First-principles data

the nickel palladium oxide NiPdO3 [R3c, No. 161] was studied in r²SCAN+U, where its maximum local magnetic moment equals 1.64 Bohr magnetons, its magnetisation μ_0M equals 0.00 T and its magnetic energy difference ΔE = E_other − E_FM (lowest-energy other order) equals -32 meV per magnetic atom. CuMgInTe3 [Cm] was studied in HSE06, where its computed E_g (direct) equals 1.42 eV. intermetallic Co2Pt [Cmcm, No. 63] was studied in r2SCAN, where its atomic volume equals 12.4 Å^3/atom. In2Si2O7 [C2/m] was studied in r2SCAN, where its D_calc equals 5.01 g/cm^3 and its cohesive energy per atom equals 5.60 eV/atom. Measurements on it find a density of 5112 kg/m³. Within r2SCAN, Ba6Cu3Sn3SbSe16 [R3c, No. 161] (temperature: 300) is found to have a lattice contribution to the thermal conductivity at 300 K, maximized over direction (Boltzmann equation, r2SCAN functional) of 0.71 W m⁻¹ K⁻¹, a r2SCAN-BTE orientationally averaged lattice thermal conductivity at 300 K in the isotopically pure limit of 0.64 W m⁻¹ K⁻¹, a fractional four-phonon contribution to the inverse lifetime of heat-carrying phonons at 300 K from Boltzmann transport theory at the r2SCAN level of 7.4 %, a cutoff MFP giving half of the total lattice thermal conductivity at 300 K by the BTE with the r2SCAN meta-GGA of 41.4 nm, a lattice thermal conductivity κ_a at 300 K from r2SCAN BTE calculations of 0.60 W m⁻¹ K⁻¹ and a lattice thermal cond. κ_latt ∥ b (T = 300 K, r2SCAN, Boltzmann eq.) of 0.60 W m⁻¹ K⁻¹. Within Boltzmann equation in PET-MAD, on a structure that the potential relaxed and DFT didn't, Be3GeP2S2 [P-4m2, No. 115] (temperature: 300) is found to have an average κ_L at 300 K (MLIP, BTE) of 56.60 W m⁻¹ K⁻¹, a BTE-calculated κ_latt in the direction of easiest heat flow at 300 K (ML interatomic potential) of 70.75 W m⁻¹ K⁻¹, a lattice thermal conductivity along the least conductive direction at 300 K (BTE, machine-learned potential) of 28.30 W m⁻¹ K⁻¹, a lattice thermal conductivity anisotropy ratio κ_max/κ_min at 300 K (BTE, machine-learned potential) of 2.50, a MLIP-BTE average κ_lat at 300 K with no isotope scattering of 63.49 W m⁻¹ K⁻¹ and a mode-averaged relative phonon linewidth ⟨Γ/ω⟩ (MLFF + BTE, 300 K) of 0.33 %. Within r²SCAN+U, MoPO4 [Cmcm] is found to have a D_calc of 4.46 g/cm^3 and an E_hull (compound itself excluded from the hull) of -93 meV per atom. Within r2SCAN, AgCd2AlS4 [I-42m] is found to have an atomic volume of 23.3 Å^3/atom. LiGaAl2O5 [Ima2] was studied in r2SCAN, where its ΔE_f equals -2.69 eV/atom. Within r2SCAN, ZrNb3O [P4/nmm] (spin-orbit: if heavy) is found to have an α²F-weighted log-average phonon energy from r2SCAN, including any correction for SOC of 15.7 meV, a London magnetic penetration depth of the defect-free crystal of 48 nm, an intrinsic coherence length ξ_0 (r²SCAN, SOC-corrected where applicable) of 35 nm, a superconducting gap variation across the Fermi surface (r2SCAN, SOC-corrected where applicable) of 43 % and a product λ⟨ω²⟩ of EPC constant and mean square phonon frequency in r2SCAN, with any SOC correction of 363 meV². Within HSE06, Mg2Pb (magnesium plumbide) [P42/mnm, No. 136] is found to have a D_calc of 4.57 g/cm^3 and an E_hull (compound itself excluded from the hull) of 214 meV per atom. As measured, Mg2Pb (antifluorite, Fm-3m) has a density of 5.1 g/cm³. Cu2SiTe3 [Cc, No. 9] (temperature: 300) was studied in PBEsol, where its lattice thermal conductivity κ_l parallel to c at T = 300 K from Boltzmann transport calculations with the PBEsol functional equals 7.21 W m⁻¹ K⁻¹.